## tetragonal iron digermanide (FeGe2) [I4/mcm, no. 140], Ta_Ge defect, 1 out of 16
AM05 results
remark: doubtful: it includes the strain energy of another functional's geometry
energy of substitution: 0.19 eV

## tetragonal magnesium boron nitride (Mg3BN3) [P4/mmm, no. 123]
LDA results
theoretical E_LUMO − E_HOMO: 0.175 eV

## tetragonal SrScPt2In [I-4m2, no. 119], Hg_In defect, 1 out of 5
r²SCAN results
lattice parameter along the a axis: 4.344 Å
c: 12.10 Å
average distance from the dopant site to its 8 nearest neighbors: 2.931 Å
volume change per atom: -0.171 %

## Nb2RhAu2 [Immm]
PBEsol results
remark: without LO-TO splitting
highest optical phonon frequency at Γ: 210 1/cm

## (11-20)-oriented trigonal Ti6NO2 surface [P-31m, no. 162], 7.7 Å slab
HSE06 results
remark: doubtful: it includes the strain energy of another functional's geometry
surface energy: 2.83 J/m²

## monoclinic KAuCdS2 [P2/c, no. 13], P_S defect, 1 out of 12
r2SCAN+D3(BJ)-ATM results
total spin magnetic moment of the cell: 1 μ_B
largest local magnetic moment (spin contribution): 0.324 μ_B

## (10-11)-oriented rhombohedral Li2CaAg2As2 surface [R-3m, no. 166], 11.2 Å slab
r2SCAN+SOC results
IP: 3.62 eV

## Ca2Cu2AsSb [P-6m2], (11-20) surface, 8.6 Å film
r²SCAN results
theoretical E_g (direct): 0.839 eV

## cubic Rb3TeF [Pm-3m, no. 221]
B3PW91 results
bulk modulus B: 18 GPa

## Hf2Zr2SO5 [P1]
r²SCAN results
N(E) within ~0.4 eV of E_F: 0.372 states/eV per atom

## (110)-oriented tetragonal CoNi5Cu4 surface [P4/mmm, no. 123], 3.5 Å slab
r²SCAN results
surface energy: 2.17 J/m²

## Cd5PbS6 [C2/m]
PBEsol results
ΔE_f: -0.56 eV atom⁻¹

## (110)-oriented tetragonal MnFe3PtNi3 surface [P4mm, no. 99], 5.5 Å slab
PBEsol results
surface energy: 2.47 J/m²

## monoclinic TiAl7 [P2/m, no. 10]
HSE06 results
N(E) within ~0.4 eV of E_F: 0.373 states/eV per atom

## (100)-oriented monoclinic Zn2SiF8 surface [C2/m, no. 12], 8.7 Å slab
HISS results
electron affinity χ: 3.10 eV

## CoI3 [C2/m], sheet, 1 layer
r2SCAN+rVV10 results
avg. NN distance r_NN: 2.591 Å
distance between the outermost atomic planes: 2.939 Å
lattice parameter along the a axis: 6.643 Å

## AgCu2SnSe4 [I-42m], neutral Sn vacancy, 32-atom cell
r²SCAN results
average outward breathing displacement of the defect's nearest neighbours: -0.149 Å
maximum change in position of a host atom: 0.262 Å

## trigonal La3N2S [P-3m1, no. 164], neutral C_i defect, 24-site supercell
LDA results
N(E) within ~0.4 eV of E_F: 0.192 states/eV per atom

## trigonal BaSr4Ta4O15 [P3m1, no. 156]
PBEsol results
harmonic average of the effective mass of holes over crystal directions: 1.489 m_e

## tetragonal SrPd4Bi2 [I4/mcm, no. 140], neutral Pd_Bi defect, 28-atom simulation cell, with respect to the elemental phases
HSE06 results
remark: doubtful: it includes the strain energy of another functional's geometry
E_form: 1.13 eV

## (101)-oriented tetragonal U2O2Te surface [I4/mmm, no. 139], 7.4 Å slab
PBEsol+SOC results
largest local magnetic moment (spin contribution): 2.339 μ_B
magnitude of the largest atomic orbital magnetic moment: 2.982 μ_B

## monoclinic Y4GaAsS2 [P2/m, no. 10], Cl_S defect (site 2 of 2), 1 out of 8
r²SCAN results
energy of substitution: 1.15 eV

## Fe4Ni [R-3m], (10-11) surface, 6.3 Å film
r²SCAN results
magnetic moment: 2.50 μ_B/atom

## stannite-type Cu2ZnSiTe4, Ag_Cu defect, 1 out of 8
PBEsol results
energy of substitution: 0.20 eV